Computed values

According to r²SCAN, a neutral N vacancy (site 2 of 3) in ZrTi4N5 (space group R-3m) (40-atom cell) has an avg. 1NN radial relaxation around the defect (+ outward, − inward) of 0.065 Å and a maximum change in position of a host atom of 0.067 Å.
At the GGA-PBE level, a neutral Ga antisite on the P site (site 2 of 6) in AlGa<sub>5</sub>P<sub>6</sub> (space group P3m1, trigonal) (calculated in a cell of 36 atoms) shows an avg. 1NN radial relaxation around the defect (+ outward, − inward) of 0.073 Å and a maximum change in position of a host atom of 0.114 Å.
According to GGA-PBE, a neutral Mo vacancy in ScTaMo4 (space group F-43m) (24-atom cell) has an avg. 1NN radial relaxation around the defect (+ outward, − inward) of -0.150 Å and a maximum change in position of a host atom of 0.162 Å.
According to r²SCAN, a neutral missing Sb atom in zinc blende InSb (space group F-43m, cubic) (calculated in a cell of 32 atoms) has an avg. 1NN radial relaxation around the defect (+ outward, − inward) of -0.349 Å and a maximum change in position of a host atom of 0.349 Å.